Calculated properties

1. (110)-oriented BaSrMgIn surface in F-43m, film thickness 8.8 Å: r2SCAN+D3(BJ) surface energy 0.62 J/m2
2. (110)-oriented Ni2AgCuIn8 surface in P422, film thickness 4.6 Å: BEEF-vdW (remark: doubtful: it includes the strain energy of another functional's geometry) surface energy 0.60 J/m2
3. Ti4MoBi in C2/m, (010) surface, 6.8 Å film: MACE-MPA-0 (machine-learned potential) surface energy 1.63 J/m2
4. (101)-oriented FeIn2S4 surface in I-42m, film thickness 9.9 Å: HSE06 (remark: doubtful: it includes the strain energy of another functional's geometry) surface energy 0.56 J/m2
5. (100)-oriented LaPdAuGe2 surface in P4/nmm, film thickness 8.8 Å: HSE06 (remark: doubtful: it includes the strain energy of another functional's geometry) surface energy 1.14 J/m2
6. (100)-oriented BaRhIrSn2 surface in P4/nmm, film thickness 6.9 Å: PBEsol surface energy 0.97 J/m2
7. Fe2Ir3Zn in P4/mmm, (110) surface, 5.7 Å film: PET-OMat-S (machine-learned potential) surface energy 2.37 J/m2
8. (010)-oriented double perovskite Sc2MnNiO6 surface, film thickness 10.7 Å: HSE06 (remark: not the ground state) surface energy 1.59 J/m2